| Compound | Symmetry | Method | Result |
|---|---|---|---|
| Ni2CuIn3 | Cmmm | MACE-MPA-0 (machine-learned potential) | min. optical phonon freq. at Γ (imag. as negative) 60.89 cm-1 |
| S4 Se2 Ti3 | P3m1 | rVV10 | min. optical phonon freq. at Γ (imag. as negative) 26.60 cm-1 |
| Cd1 Mg1 Te7 Zn5 | R3m | MACE-MPA-0 (machine-learned potential) | mean atomic volume 31.4 Å3/atom |
| Rh3 Sn1 | I4/mmm | HISS | mean atomic volume 14.8 Å3/atom |